Simulation summary

## alpha-Al2O3 [R-3c], Mg on Al's site next to Mg on Al's site, in its lowest form at each charge
DD-r2SCAN results
remark: the supercell may bias an open shell's anisotropy; not checked against measurements
gradient of formation energy against tensile biaxial strain, (001) plane, charge -1, p-type limit (E$_{F}$ at VBM): -349 meV/%
dE_f/dε for uniaxial stress ∥ [100] (ε > 0 in tension, q = -1, E$_{F}$ = E$_{VBM}$, min. over orientations): -136 meV/%
max. dE_f/dε over orientations (uniaxial stress ∥ [100], tensile ε > 0, q = -1, E$_{F}$ = E$_{VBM}$): -101 meV/%

## HZO (HfZrO$_{4}$) [Pc, no. 7], complex of Ti on the Hf site and Al on the Zr site (TiHf–AlZr), atomically ordered alloy, global-minimum geometry for each charge state q
DFT-r2SCAN results
remark: the pair may not be bound; the supercell may bias an open shell's anisotropy; not checked against measurements
gradient of formation energy against tensile biaxial strain, (001) plane, charge -3, p-type limit (E$_{F}$ at VBM): 4 meV/%
first derivative of the defect formation energy with respect to tensile strain, [100] uniaxial stress, q = -3, Fermi level pinned at the top of the valence band: 12 meV/%

## monoclinic HfO2 [P21/c], Si on Hf's site next to Ti on Hf's site, in its lowest form at each charge
DFT-HSE06 results
remark: the supercell may bias an open shell's anisotropy; not checked against measurements
gradient of formation energy against tensile biaxial strain, (001) plane, charge -1, p-type limit (E$_{F}$ at VBM): 139 meV/%
first derivative of the defect formation energy with respect to tensile strain, [100] uniaxial stress, q = -1, Fermi level pinned at the top of the valence band: 11 meV/%

## alpha-quartz silica, complex of Hf on the Si site and C on the Si site (HfSi–CSi), lowest formation energy configuration for each q
DD-r2SCAN results
remark: the supercell may bias an open shell's anisotropy; not checked against measurements
gradient of formation energy against tensile biaxial strain, (001) plane, charge +1, p-type limit (E$_{F}$ at VBM): -87 meV/%
dE_f/dε for uniaxial stress ∥ [100] (ε > 0 in tension, q = +1, E$_{F}$ = E$_{VBM}$, min. over orientations): -47 meV/%
max. dE_f/dε over orientations (uniaxial stress ∥ [100], tensile ε > 0, q = +1, E$_{F}$ = E$_{VBM}$): -19 meV/%

## beta-silicon nitride, complex of a H interstitial and Mg on the Si site (H$_{\mathrm{i}}$–Mg$_{\mathrm{Si}}$), lowest formation energy configuration for each q
DFT-HSE06 results
remark: the supercell may bias an open shell's anisotropy; not checked against measurements
formation energy sensitivity to equibiaxial tensile strain in the (001) plane for the defect with charge 0, ∂E$_{form}$/∂ε: -301 meV/%
strain derivative of the defect formation energy for uniaxial stress along [100] (tensile strain positive), charge state 0, minimum over defect orientations: -159 meV/%
highest slope of formation energy vs. tensile strain among defect orientations, uniaxial stress along [100], charge 0: -40 meV/%

## C-type yttrium oxide, Fe on the Y site (FeY), lowest formation energy configuration for each q
DFT-r2SCAN results
remark: the supercell may bias an open shell's anisotropy; not checked against measurements
minimum dE_f/dε over defect orientations for biaxial tensile strain in the (001) plane, q = +1, E$_{F}$ at the VBM: 92 meV/%
maximum dE_f/dε over defect orientations for biaxial tensile strain in the (001) plane, q = +1, E$_{F}$ at the VBM: 166 meV/%
dE_f/dε for uniaxial stress ∥ [110] (ε > 0 in tension, q = +1, E$_{F}$ = E$_{VBM}$, min. over orientations): 19 meV/%
max. dE_f/dε over orientations (uniaxial stress ∥ [110], tensile ε > 0, q = +1, E$_{F}$ = E$_{VBM}$): 114 meV/%